DFT results

Crystal	Space group	Method	Remark	Highest optical phonon frequency at Γ [cm⁻¹]
calcium bismuth niobium oxide (Ca<sub>2</sub>BiNbO<sub>6</sub>)	C2/m, #12	MACE-MPA-0 (machine-learned potential)	without LO-TO splitting	691